DFT results

| Formula | Symmetry | Functional | Enthalpy of formation [eV atom⁻¹] |
|---|---|---|---|
| BiMoN3 | C2/c, No. 15 | PET-MAD-S 1.6 (machine-learned potential) | -0.02 |
| Al2Ru | Fddd, No. 70 | r2SCAN | -0.78 |